{"compound": "bare, unpassivated (10-10) AlN", "system": "C atom (bonded to 3 H and Al) of intact adsorbed AlMe2Cl, adsorption density 1.08 nm⁻²", "method": "r²SCAN+rVV10", "remark": "at best metastable, as a reacted form is lower", "C-H bond length (min) [Å]": 1.09, "max. C-H bond distance [Å]": 1.10, "C–Al bond length [Å]": 1.94, "vertical offset Δz from the highest non-H atom of the pre-adsorption surface [Å]": 3.2}
{"compound": "Ti2AlC", "space_group": "P63/mmc", "system": "V_C–B complex, B with 6 Ti neighbors, incl. vacancy formation, μ_B from α-B, μ_C from elemental C", "method": "r2SCAN", "remark": "not checked against measurements", "solution energy without ZPE correction [eV]": 1.58}
{"compound": "cluster of 4 Ta atoms on the clean W termination of WC(0001)", "system": "lowest-energy structure found, unreacted with the surface", "method": "RPBE", "remark": "the same calculation in r2SCAN+rVV10 missed its lab check", "binding energy per atom relative to isolated adatoms (positive = bound) [eV]": 0.72, "adatom detachment energy (one atom, final state an isolated adatom) [eV]": 1.02, "formation energy per metal atom (reference: bulk metal) [eV]": 0.92, "cohesive energy per atom of the adsorbed cluster, including its bonding to the surface, vs. free atoms (positive = bound) [eV]": 6.56, "dissociation energy into adsorbed 2-atom and 2-atom clusters [eV]": 1.54}
{"compound": "L12 ScGa3", "space_group": "Pm-3m", "method": "RPBE", "remark": "not checked against measurements", "Sharvin conductance per unit area through the (001) plane [×10¹⁵ S/m²]": 0.820, "Sharvin conductance per unit area through the (110) plane [×10¹⁵ S/m²]": 0.818, "Sharvin conductance per unit area through the (111) plane [×10¹⁵ S/m²]": 0.803, "mean ballistic G/A, averaged over all planes [×10¹⁵ S/m²]": 0.819}
{"compound": "interstitial H in amorphous In-Ga-Zn oxide (In:Ga:Zn = 3:1:2)", "system": "168-atom sample no. 2", "method": "HSE06 (relaxed in HSE06)", "remark": "a learned potential made the glass; not checked against measurements; the RPA puts such levels lower in energy", "charge transition level ε(+1/-1) below the CBM using the lowest-energy site of each charge state (-1 state restricted to the hydride) [eV]": -0.99, "+1/-1 transition level depth below the conduction band edge, from the global-minimum site of each charge state [eV]": -0.80}
{"compound": "I2 stacking fault on (0001) in a random wurtzite Al0.5In0.5N alloy", "system": "unsegregated", "method": "r2SCAN", "remark": "this method missed its lab check; one plane may not have kept its fault", "fault energy [mJ/m²]": 90.9}
{"compound": "gaseous SbH2(SH)⁺", "system": "doublet, cation of: dihydrido(sulfanyl)antimony", "method": "ωB97X-D3(BJ)", "antimony–hydrogen distance (centre to ligand) [Å]": 1.678, "Sb–S interatomic distance [Å]": 2.324, "angle between two Sb–H bonds [degrees]": 107, "minimum H-Sb-S angle [degrees]": 103, "∠(H–Sb–S)_max [degrees]": 107}
{"compound": "NiAl", "space_group": "Pm-3m", "system": "O trapped at a vacancy of Al, O next to 4 Al and 1 Ni, one Ni atom moved from its own site to a site of Al, including the vacancy's formation, O taken from H2O with release of H2, removed Al referred to the pure element", "method": "PBEsol on rescaled r²SCAN geometries", "remark": "not checked against measurements", "solution energy without ZPE correction [eV]": 2.73, "E_sol incl. r2SCAN ZPE [eV]": 2.50}
{"compound": "RhSn2", "space_group": "Cmce", "system": "r2SCAN structure, axes b < c < a", "method": "HSE06 + Boltzmann transport with a constant mean free path", "remark": "the same calculation in r2SCAN missed its lab check; so anisotropic that a polycrystal's value can lie far from the mean", "ordinary Hall coefficient R0 at 295 K in a weak field parallel to a (negative for electron-like carriers) [×10⁻¹⁰ m³/C]": -1.21, "ordinary RH at 295 K (H ∥ b, low-field limit, negative if electron-like) [×10⁻¹⁰ m³/C]": 12.6, "low-field ordinary Hall coeff. (295 K, B ∥ c, n-type negative) [×10⁻¹⁰ m³/C]": 9.09, "orientationally averaged weak-field ordinary Hall coefficient at 295 K [×10⁻¹⁰ m³/C]": 6.83}
{"compound": "amorphous SiO2 with a methylated surface, used as a model of SiOCH, having 2.8 Si-CH3 and 1.4 OH per square nanometer", "system": "reaction PhSH → SPh* + H* (by S-H scission, opening one of the surface's Si-O bonds; PhSH = benzenethiol), cell footprint 1.45 nm²", "method": "ωB97M-V//r²SCAN+rVV10", "remark": "r2SCAN+rVV10 missed its lab check on barriers; one patch of a glass that a learned potential made; the saddle may be that of another motion; the slab may have a lower form", "activation barrier from the adsorbed state [eV]": 2.23, "ΔETS (vs. separated reactants) [eV]": 1.35}
{"compound": "InGaZnO4", "space_group": "P2/m", "system": "Si_{Ga}–V_{Ga} center, Ga and Zn ordered in rows, charge -2, C1 symmetry, local vibrational mode: the highest of 4, mainly a stretch of O-Si", "method": "PBEsol at r²SCAN's lattice", "remark": "its lab check passed, but had no case like this", "harmonic vibrational wavenumber [cm^-1]": 943}
{"compound": "(0001) face of graphite", "system": "one impact of a neutral 14 eV Ar atom, incident axis tilted 45° from the surface normal, two top-layer C atoms 1.90 and 1.47 Å off axis, slab T = 0 K, depth from the top host atom (+ below, − above)", "method": "r²SCAN molecular dynamics", "remark": "one trajectory, not a mean", "E_kin,proj(t = 1.3 fs) [eV]": 14.03, "E_kin,proj(t = 9.2 fs) [eV]": 13.91, "E_kin,proj(t = 17.2 fs) [eV]": 13.29, "E_kin,proj(t = 25.5 fs) [eV]": 11.40, "E_kin,proj(t = 34.8 fs) [eV]": 8.12, "E_kin,proj(t = 39.1 fs) [eV]": 6.79}
{"compound": "amorphous In-Ga-Zn oxide (In:Ga:Zn = 1:4:1)", "system": "In atom (neighbours O at 2.03, 2.07, 2.12, 2.15 and 2.26 Å; nearest metal Ga at 2.97 Å), defect-free, quenched sample 1", "method": "r²SCAN ΔSCF", "remark": "not checked against measurements; a learned potential made the glass", "XPS chemical shift ΔEb of the In 3d level relative to its mean in the defect-free film [eV]": 0.01}
{"compound": "a shorted capacitor of tetragonal (P4mm) PbZr0.5Ti0.5O3 (001) between SrO-ended SrMoO3(001) electrodes", "system": "17 cation planes thick, ending in (Zr,Ti)O2, ordered alloy, cubic perovskite SrMoO3 strained to fit the film, abrupt single-domain model", "method": "r²SCAN+rVV10", "remark": "not checked against measurements; carriers spilled into the film in r2SCAN+rVV10, so barriers and fields reflect a pinned band edge, not the interface", "OOP polarization at E = 0 for the atomic configuration at the center of the film [μC cm⁻²]": 70.1, "mid-film electric displacement [μC cm⁻²]": 67.0}
{"compound": "amorphous In-Ga oxide (In:Ga = 1:1)", "system": "O atom (neighbours Ga at 1.82 Å (which has 4 O), Ga at 1.93 Å (5 O), In at 2.20 Å (5 O)), defect-free, quenched sample 2, 1 eV broadening, energy scale calibrated to ZnO's measured peak", "method": "r²SCAN with a full core hole", "remark": "such values missed their lab check; a learned potential made the glass", "O K-edge absorption onset at a cross section of 0.25 Mb [eV]": 532.35, "spectral centroid Ec of the oxygen K-edge absorption in the range 528 to 548 eV [eV]": 538.85, "X-ray absorption peak energy Ep (O K edge, 1st of 4 peaks) [eV]": 533.9, "O K-edge XAS peak position (peak 2 of 4) [eV]": 535.0, "energy of the 3rd of 4 absorption maxima at the oxygen K edge [eV]": 540.2, "photon energy of the 4th of 4 absorption maxima at the oxygen K edge [eV]": 545.5}
{"compound": "clean alpha-phase Al2O3(0001) substrate after InCl3 adsorption", "system": "0.73 intact molecules per nm²", "method": "HSE06-D3//r²SCAN+rVV10", "remark": "not checked against measurements; counts from the monomer, though the vapour can be largely dimers", "electronic adsorption energy ΔE_ads, exothermic negative [eV]": -5.05}
{"compound": "thiophene adsorbed on bare Mo(110)", "system": "coverage 0.89 per nm², reacted: its S on 2 Mo, 1 of its C on 3 Mo, 3 of its C on 1 Mo, 1 of its H on 1 Mo, rearranged, and in the adsorbate 1 S-C bond opened", "method": "rev-vdW-DF2", "remark": "the same calculation in r2SCAN+rVV10 missed its lab check; other products may be lower", "adsorption energy with surface reaction, referenced to the gas-phase molecule (exothermic negative) [eV]": -4.09}
{"compound": "the reaction H2* → 2 H* on Ni/Si-terminated NiSi(111) precovered with 5.2 H per nm²", "system": "1.16 nm² cell", "method": "r²SCAN+rVV10//rev-vdW-DF2", "remark": "the same calculation in rev-vdW-DF2 missed its lab check on clean surfaces' barriers; the layer rearranges into a higher form than its reference, and a lower one may exist; the search may have missed a lower arrangement of the layer; it binds differently on the clean surface", "transition-state energy relative to that on the clean surface, both referenced to the gas phase [eV]": 0.33}
{"compound": "m-HfO2", "system": "La_{Hf} center, minimum-energy configuration at every charge state", "method": "DD-r²SCAN", "remark": "the supercell may bias an open shell's anisotropy; not checked against measurements", "lowest eigenvalue of the elastic dipole tensor in charge state 0 (positive for lattice expansion) [eV]": 13.4, "intermediate eigenvalue of the elastic dipole tensor in charge state 0 (positive for lattice expansion) [eV]": 18.4, "largest principal value of the elastic dipole tensor in charge state 0 (positive for lattice expansion) [eV]": 26.9}
{"compound": "single ruthenium atom on the (110) face of iridium", "method": "r²SCAN+rVV10", "remark": "this method missed its lab check on barriers; the program warned about an electronic state; functionals disagree on its spin; the slab's magnetism may be an artefact", "activation energy for adatom hopping along the easiest direction [eV]": 0.919, "activation energy for adatom exchange with a surface atom [eV]": 1.093}
{"compound": "bare Rh(111)", "system": "F atom (bonded to W, and to Rh of the surface; one of 3 alike) of intact adsorbed WF6, coverage 1.01 per nm²", "method": "PBEsol ΔSCF on r²SCAN+rVV10 geometries", "remark": "its lab check passed, but had no case like this", "F 1s binding energy (referenced to the Fermi level, calibrated to one measured line) [eV]": 683.47}
{"compound": "gaseous GaMe(O2CH)", "system": "name: (formato)(methyl)gallium", "method": "ωB97M-V//ωB97X-D3(BJ)", "remark": "not checked against measurements", "vertical ionization energy [eV]": 7.88, "adiabatic ionization potential [eV]": 6.66, "EA_vert [eV]": 1.00, "electron affinity E(optimized neutral) − E(optimized anion) [eV]": 1.67, "anion VDE [eV]": 2.22}
{"compound": "Ta((CH3)3CNH2)(NH)(ad) → Ta(NH)(ad) + (CH3)3CNH2(ad) (ε-TaN(10-11) slab, N termination)", "method": "harmonic transition-state theory on RPBE//rev-vdW-DF2", "remark": "the barrier may be far too high, as the path may not begin at the reactant's lowest pose", "log10(kf/s⁻¹) at 200 °C": -0.2, "log10(kf/s⁻¹) at 300 °C": 2.3, "log10(kf/s⁻¹) at 400 °C": 4.0, "log10 of the reverse rate coefficient in s⁻¹ per surface site at 300 °C, for unit coverages of the reacting species": 1.0}
{"compound": "the gas-phase dissociation GeMe2I⁻ → GeMe2⁻ + I", "method": "ωB97M-V//ωB97X-D3(BJ)", "remark": "not checked against measurements", "energy change on dissociation at 0 K [eV]": 3.58}